DFT results

Ga5InN6 (space group #156) | DFT (PBE) | electron effective mass: 0.12 m₀
CdZn2S3 (space group #156), -2.4% uniaxial strain along [1-100] | revPBE+D3(BJ) | electron effective mass: 0.17 m₀
PbCdSSe (space group #160), at 1 GPa | DFT (PBEsol) | electron effective mass: 0.21 m₀
3R-WS2 (space group R3m), -1.2% biaxial strain in the (0001) plane | GFN1-xTB (tight binding) | electron effective mass: 0.78 m₀
Li2TiWF12 (space group R-3m), -1.5% biaxial strain in the (0001) plane | DFT-LDA (remark: doubtful) | electron effective mass: 6.36 m₀
ScInGaN3 (space group #107) | DFT (PBE) | electron effective mass: 0.12 m₀
ordered In0.5Al1.5O3 (space group #148), R-3 order with 50% unlike pairs | DFT (PBE) | electron effective mass: 0.35 m₀
SiO2 (space group P6222) | PBE+D3(BJ) | electron effective mass: 0.52 m₀ [measured: SiO2 (amorphous): electron mass 0.5 m_e (film, tunnelling effective mass, thermally grown thin oxide, Fowler-Nordheim tunnelling)]
ordered Hf0.5Zr0.5SiO4 (space group #119) | DFT-LDA | electron effective mass: 1.93 m₀
KLaZr2O6 (space group #25) | r2SCAN meta-GGA | electron effective mass: 0.71 m₀
Sr3Ti2SnO9 (space group #123) | DFT (PBE) | electron effective mass: 0.64 m₀
RbLiTaNbO6 (space group R3), on the lattice of KLiTaNbO6 | DFT (PBEsol) (remark: doubtful) | electron effective mass: 1.31 m₀